Computed values

Task: estimate the r²SCAN result for InNi$_{2}$CoSb (P$\bar{6}$m2) (-0.75% axial strain in the [1$\bar{1}$00] direction).
Answer: atomic volume 15.3 Å^3/atom

Task: estimate the HSE06 result for TlHgRbCl$_{6}$ (P312) (at the lattice parameters of CsHgTlCl$_{6}$).
Answer: theoretical bandgap energy 3.34 eV

Task: estimate the HSE06+D3 result for C5N4 (R3c) (+4.5% shear strain between [1-100] and [11-20]).
Answer: theoretical bandgap energy 7.56 eV

Q: What does PBE0 give for potassium lithium tungstate (I$\bar{4}$)?
A: The theoretical bandgap energy is 7.18 eV.

Task: estimate the HLE17 result for ordered In$_{0.375}$Ga$_{0.125}$Al$_{0.5}$Sb$_{0.125}$As$_{0.875}$ (Pm) (+2.4% (100) biaxial strain).
Answer: theoretical bandgap energy 0.18 eV

Q: What does BEEF-vdW give for dicesium uranyl tetrabromide (C2/m)?
A: The G$_{Hill}$ is 3.78 GPa, the Hill Young's modulus E$_{H}$ is 10.19 GPa, the ν$_{H}$ is 0.346, the v$_{L}$ (polycrystal) is 1.925 km/s and the polycrystalline shear wave velocity is 0.933 km/s.

Task: estimate the HSE06 result for BiNiAu$_{5}$ (P4/mmm).
Answer: lowest optical-branch frequency at the BZ center (negative for an imaginary mode) 45.43 1/cm

Task: estimate the PBEsol result for NbAl$_{2}$B$_{4}$ (Immm).
Answer: theoretical bandgap energy 0.00 eV

Task: estimate the HSE06 result for Au$_{2}$Ag$_{5}$ (I4/mmm) ((100) biaxial strain, ε$_{∥}$ = +2%, ε$_{⊥}$ = 0) (remark: doubtful: the k-mesh, or the interpolation on it, may be too coarse).
Answer: average DOS within approximately ±0.2 eV of the Fermi level 0.198 states/eV per atom

Task: estimate the r2SCAN+SOC result for Zr$_{6}$CSb (R$\bar{3}$).
Answer: formation enthalpy -0.49 eV per atom

Q: What does LDA give for C$_{3}$H$_{3}$BrN$_{2}$O$_{3}$ (P2$_{1}$/m) (-0.5% (001) biaxial strain) (remark: doubtful)?
A: The orientationally averaged effective hole mass (harmonic average) is 2.865 m_e.

Q: What does LDA give for PtTiTe$_{4}$ (P2/m) (at a pressure of 1 GPa)?
A: The atomic volume is 25.0 Å^3/atom.

Q: What does r²SCAN give for NiHfGe (P4/nmm)?
A: The atomic volume is 15.3 Å^3/atom.

Task: estimate the r²SCAN result for W4Ru2CoCu (Amm2).
Answer: average DOS within approximately ±0.2 eV of the Fermi level 0.635 states/eV per atom

Q: What does PET-OMat-S (machine-learned potential) give for L12 TiCo3 (Pm-3m) (+3% biaxial strain in the (110) plane)?
A: The E$_{strain}$ is 20.78 meV atom⁻¹ and the half-trace of the in-plane stress tensor (compression negative) is 8.940 GPa.

Task: estimate the WC result for BaVCoP2 (I-4m2) (at 6 GPa).
Answer: magnetic moment per atom 0.09 Bohr magnetons per atom

Task: estimate the optB86b-vdW result for 6R-TaSe2 (R3m) (+1% uniaxial strain along [11-20]).
Answer: average DOS within approximately ±0.2 eV of the Fermi level 0.640 states/eV per atom

Task: estimate the r2SCAN+D3(BJ) result for C$_{11}$H$_{6}$ClO$_{3}$P (P$\bar{1}$) (at a pressure of 3 GPa).
Answer: theoretical minimum vertical band gap 2.506 eV

Task: estimate the PET-OMat-S (machine-learned potential) result for Sn$_{7}$Ir$_{2}$Ca (I4/mmm).
Answer: G$_{Hill}$ 24.45 GPa, Hill Young's modulus E$_{H}$ 66.51 GPa, elastic constant C$_{11}$ 109.8 GPa, elastic constant C$_{12}$ 67.81 GPa, elastic constant C$_{13}$ 58.67 GPa and elastic constant C$_{33}$ 124.7 GPa

Q: What does PBEsol give for Ag$_{3}$CrTe$_{4}$ (P$\bar{4}$3m) (at the lattice parameters of CrAg$_{3}$Se$_{4}$)?
A: The magnetic moment per atom is 0.13 Bohr magnetons per atom.

Task: estimate the optPBE-vdW result for Mn$_{2}$Pt$_{3}$Co$_{4}$ (C2/m) (-3.6% (001) biaxial strain).
Answer: average DOS within approximately ±0.2 eV of the Fermi level 1.562 states/eV per atom, near-E$_{F}$ spin polarization 10.36 % and highest spin magnetic moment among all atomic sites 2.490 μ_B

Task: estimate the PBEsol result for ordered Mg$_{0.375}$Hg$_{0.25}$Zn$_{0.375}$S (P3m1).
Answer: atomic volume 22.0 Å^3/atom

Task: estimate the GW (G₀W₀@r2SCAN) result for α-WNbLiO$_{6}$.
Answer: theoretical minimum vertical band gap 3.975 eV and median optical transition energy E$_{med}$ 7.520 eV

Q: What does HSE06 give for ordered Ba$_{0.5}$Ca$_{0.5}$Mn$_{2}$As$_{2}$ (Pm) (+2% (001) biaxial strain)?
A: The average DOS within approximately ±0.2 eV of the Fermi level is 0.113 states/eV per atom and the highest spin magnetic moment among all atomic sites is 4.210 μ_B.